First-principles data

According to r2SCAN+D3(BJ), TiSn₂S₄Se₂ (Cm) has a formation energy of -0.80 eV/atom.

At the DFT-PBEsol level, Nb₃MoRu₂ (P4/mmm) (under uniaxial strain of -1.5% in the [001] direction) shows a volume of 15.6 Å³/atom.